Calculated properties

- CaC2-type barium peroxide: DFT-HSE06 magnetization M 0.00 Bohr magnetons per atom
- Ba₄Ir₃O₁₀ in P2₁/c, monoclinic: DFT-r2SCAN (remark: the magnetic order is undecided) magnetization M 0.06 Bohr magnetons per atom